DFT results

dissociation step [Mg(C4H5O6)(H2O)5]⁺ = [Mg(C4H4O6)(H2O)5] + H⁺ (aqueous), ligand, in any protonation state: L-tartrate by PBE0-D3(BJ)/SMD//B3LYP-D4 with 12 explicit outer waters (remark: the same calculation in ωB97M-V/SMD missed its lab check; the method's mean absolute error on like measurements is 2.2 log units) -> −log₁₀ Ka (T = 25 °C) -1.7
aqueous acid–base equilibrium [Mn(C2O4)(H2O)4] ⇌ H⁺ + [Mn(C2O4)(OH)(H2O)3]⁻, ligand, in any protonation state: oxalate by r²SCAN-D4/SMD//B3LYP-D4 with 12 explicit outer waters (remark: the same calculation in ωB97M-V/SMD missed its lab check; the method's mean absolute error on like measurements is 2.6 log units) -> −log₁₀ Ka (T = 25 °C) 7.8
aqueous-phase deprotonation step [Mn(C6H4O2)(H2O)4] → [Mn(C6H4O2)(OH)(H2O)2]⁻ + H2O + H⁺, ligand, in any protonation state: catecholate by PBE0-D3(BJ)/SMD//B3LYP-D4 with no outer waters and a literature proton hydration energy (remark: the same calculation in ωB97M-V/SMD missed its lab check; the method's mean absolute error on like measurements is 4.1 log units) -> −log₁₀ Ka (T = 25 °C) 13.5
aqueous acid–base equilibrium [Hf(C2H3O2)2(OH)2(H2O)2] ⇌ H⁺ + [Hf(C2H3O2)2(OH)3(H2O)]⁻, ligand, in any protonation state: acetate by PBE0-D3(BJ)/SMD//B3LYP-D4 with no outer waters and a literature proton hydration energy (remark: the same calculation in ωB97M-V/SMD missed its lab check; the method's mean absolute error on like measurements is 4.1 log units) -> −log₁₀ Ka (T = 25 °C) 7.7